cubic Y2O3 [Ia-3, #206], H-for-O substitution, sublattice concentration 1/24 | BEEF-vdW | total magnetization of the cell 0.999 μB | max. atomic spin moment ms 0.138 μB
ordered Ca2NBr0.5I0.5 [R-3m, #166], Te-for-Br substitution, sublattice concentration 1/4 | EV93 (remark: doubtful: the moment doesn't fit the electron count, so bands are partly filled on this k-mesh) | total magnetization of the cell 0.738 μB | max. atomic spin moment ms 0.111 μB
Cs2CdI4 [P21/m, #11], Al-for-Cd substitution, sublattice concentration 1/4 | r²SCAN+D4 | total magnetization of the cell 1 μB | max. atomic spin moment ms 0.339 μB
CsCu2Cl2I [P21/m, #11], neutral Cl self-interstitial, 24-site supercell | N12 | total magnetization of the cell 0.978 μB | max. atomic spin moment ms 0.145 μB